At the ωB97X-D3(BJ) level, the product complex for the gas-phase ligand-exchange reaction TiF4 + In(CH3)3 → Ti(CH3)F3 + In(CH3)2F (2S+1 = 1) shows a In-F distance (bond that the reaction forms) of 2.17 Å and a In-F Mayer bond order (bond that the reaction forms) of 0.29.